Computed values

Formula & Case & Method & Transition-state shift in the cell's outward dipole moment, referenced to the surface before the step [e Å] & Charge q on the reacting Si at the TS geometry by Hirshfeld partitioning [e] & Charge q on the reacting Ge at the TS geometry by Hirshfeld partitioning [e] & Charge q on the reacting O at the TS geometry by Hirshfeld partitioning [e] & Charge q on the reacting H at the TS geometry by Hirshfeld partitioning [e] & Change in outward dipole moment per cell after the reaction step and removal of any gaseous product, relative to the surface before the step [e Å] \\
\hline
slab of Si(111) whose top-layer atoms are each capped with one H & etch step (*Si)GeH3 + H2O(g) → *SiH + GeH3(OH)(g) (H2O breaking the last Ge-Si back bond), in-plane cell area of 1.15 nm² & r2SCAN+rVV10 & 0.48 & -0.08 & 0.35 & -0.16 & 0.09 & 0.00 \\